DFT results

We ran r²SCAN+U, at the ground state's structure on K3GdBr3Cl3 in P21 and found that its Ce(III) 5d level depth below EC (est.) is 1.04 eV.
When CrIr3 in P63/mmc is calculated with r²SCAN, the computed electronic band gap is 0.00 eV.
When Ba3VO5 in I4/mcm, #140 is calculated with HSE06 (remark: the magnetic order is undecided), the maximum on-site magnetic moment is 0.71 Bohr magnetons, the μ0M is 0.00 T and the FM stabilisation energy against the most favourable competing order is 0.0 meV per magnetic atom.
We ran r²SCAN+rVV10 on HgGaSbTe in Pmm2, #25 and found that its mean atomic volume is 31.6 Å^3/atom.
We ran r²SCAN on Ca8La in I4/mmm and found that its ΔHf is 0.03 eV per atom.
We ran r²SCAN+rVV10 on SrAc5Te8 in I-4 and found that its density is 7.56 g/cm3, its energy above the convex hull of competing phases is -7 meV per atom, its E_coh is 4.87 eV per atom and its DOS at the Fermi level is 0.52 per eV per atom.
We ran HSE06+D3 on ReTe2 (rhenium ditelluride) in P-1, #2 and found that its computed minimum direct energy gap is 0.91 eV, its computed electronic band gap Eg with SOC included is 0.38 eV, its density is 10.37 g/cm3 and its energy above the convex hull of competing phases is 7 meV per atom. In the lab, ReTe2 (orthorhombic, Pbca) shows a density of 9.712 g/cm³ (X-ray density).
When H in an interstitial position in La8Ge5Bi in I-4, #82 is calculated with r²SCAN, the binding energy Eb of one inserted H atom is 0.79 eV, the volume change on inserting one H atom is 5.9 Å3 and the change in total magnetic moment of the cell on adding one H atom is 0.00 Bohr magnetons.
When a K2SeO3(0001) slab in P-3, #147 is calculated with r²SCAN+rVV10, the specific surface energy is 0.35 J/m².
We ran r²SCAN on the (114) surface of LiRh3Zn4 in I4/mmm and found that its specific surface energy is 1.60 J/m².
We ran HSEsol on Y3SbO6 in R-3, #148 and found that its computed electronic band gap is 2.97 eV.
When Tm11Rh4In9 in Cmmm, #65 is calculated with r²SCAN, the ΔHf is -0.79 eV per atom.
We ran r²SCANh on Be15GaSi16As32 in I-4, #82 and found that its computed electronic band gap is 0.00 eV.
When NaNi2Se2 in P-3m1 is calculated with r²SCAN, the mean atomic volume is 18.2 Å^3/atom.
We ran r²SCAN on a Hf3Ti7Ga3Sb3(0001) slab in P-62m, #189 (remark: on the Ti side of (0001), with the saddle 0.77 eV below the gas) and found that its energy barrier for dissociating gaseous H2O on the surface (r²SCAN) is 0.00 eV.
We ran HSE06 on LaTiSbO6 in P312, #149 and found that its net spin moment is 0.00 μB per atom.
We ran r²SCAN on Ba3Ta2O8 in R-3m, #166 and found that its energy of the self-trapped electron level below the conduction band edge is 2.82 eV and its self-trapping energy EST for electrons is 0.88 eV.
When a neutral Be vacancy in KBe4P3 in P4/mmm is calculated with r²SCAN, the total magnetic moment change ΔM upon vacancy formation is 0.00 Bohr magnetons.
When Gd11BiAl20O48 in F222, #22 is calculated with HSE06, the computed minimum direct energy gap is 5.21 eV and the computed electronic band gap Eg with SOC included is 4.95 eV.
We ran r²SCAN on the (01-15) surface of Zr3C2 in R-3m and found that its specific surface energy is 1.87 J/m².
When B2S3 (boron sulfide) in Cmcm, #63 is calculated with r²SCAN, the net spin moment is 0.00 μB per atom.
When Ca3Pt2Ge3 in Cmcm, #63 is calculated with PBEsol, the density is 7.35 g/cm3, the energy above the convex hull of competing phases is 9 meV per atom and the DOS at the Fermi level is 0.51 per eV per atom.
We ran r²SCAN+rVV10 on a Ca4ZnO5(130) slab in I4, #79 and found that its specific surface energy is 0.89 J/m².
When a Ba3ZnO4(010) slab in Pnma, #62 (on: cation) is calculated with r²SCAN, the adsorption energy E_ads of CO on a surface metal or metalloid cation is -0.27 eV.
We ran G0W0@r²SCAN on NaMgSb in P4/nmm, #129 and found that its quasi-particle gap from single-shot GW is 2.07 eV.
We ran r²SCAN on S in an interstitial position in ScMgAl2 in P4/mmm, #123 and found that its binding energy Eb of one inserted S atom is -0.13 eV, its volume change on inserting one S atom is 26.1 Å3 and its change in total magnetic moment of the cell on adding one S atom is 0.00 Bohr magnetons.
We ran r²SCAN+rVV10 on the (2-1-13) surface of MoSe7F48 in R-3 and found that its specific surface energy is 0.12 J/m².
When InAl53N54 in R3 is calculated with r²SCAN, the net spin moment is 0.00 μB per atom.
When Ba9Nb10O30 in P-1, #2 is calculated with r²SCAN, the net spin moment is 0.00 μB per atom.
When TaV2C in Cmcm, #63 is calculated with r²SCAN+rVV10, the density is 10.45 g/cm3, the energy above the convex hull of competing phases is 41 meV per atom, the E_coh is 6.91 eV per atom and the DOS at the Fermi level is 0.36 per eV per atom.
We ran HSEsol on NiSn7Ge16O48 in C2 and found that its net spin moment is 0.00 μB per atom.
When RbHgSb in P6_3/mmc, #194 is calculated with r²SCAN+rVV10, the density is 6.26 g/cm3, the energy above the convex hull of competing phases is -67 meV per atom, the E_coh is 1.91 eV per atom and the DOS at the Fermi level is 0.03 per eV per atom.